Calculated properties

compound & symmetry & system & functional & remark & result \\
\hline
Ni$_3$Sn$_4$ & C2/m & averaged over orientations, single crystal with fully diffuse surfaces & r²SCAN + a Boltzmann size-effect model & not checked against measurements; its bulk resistivity comes from a calculation that missed its lab check & square-wire resistivity at 295 K and 5 nm linewidth 49.2 μΩ-cm; square-wire resistivity at 295 K and 10 nm linewidth 32.2 μΩ-cm; square-wire resistivity at 295 K and 20 nm linewidth 23.5 μΩ-cm; square-wire resistivity at 295 K and 50 nm linewidth 18.4 μΩ-cm \\
the gas-phase ligand exchange Ru(Me-amd)2(CO)2 + BCl3 → Ru(Me-amd)Cl(CO)2 + BCl2N(C(CH3)(NCH3))(CH3) & - & Me-amd: N,N'-dimethylacetamidinate & ωB97M-V//ωB97X-D3(BJ) (ωB97X-V for some structures) & not checked against measurements & enthalpy change of the reaction at 298 K -27.1 kJ/mol; Gibbs free energy of the products relative to the reactants at 100 °C and 1 bar -38.5 kJ/mol; Gibbs free energy of the products relative to the reactants at 200 °C and 1 bar -42.0 kJ/mol; Gibbs free energy of the products relative to the reactants at 300 °C and 1 bar -45.5 kJ/mol; Gibbs free energy of the products relative to the reactants at 400 °C and 1 bar -49.1 kJ/mol \\